## SiO2 on Si(001) (model 3), Si atom (bonded to 1 O at 1.61 Å, 1 F at 1.62 Å and 2 Si at 2.30 to 2.31 Å; bonded to the added F; 2.6 Å into the Si from the interface) at a regular Si-Si bond with added 2 F (charge 0; 0.6 Å into the Si from the interface) in a stack
PBEsol ΔSCF on HSE06 geometries results
remark: atoms' shifts narrowly missed their lab check; one small model of the interface; atoms move off their sites; the frozen core made Si's shifts 12% too large in test molecules
Si 2p core-level shift relative to the same atom in the defect-free structure: 1.12 eV
initial-state Si 2p binding energy shift relative to the same atom in the defect-free structure: 0.77 eV
final-state contribution to the Si 2p core-level shift relative to the same atom without the defect: 0.35 eV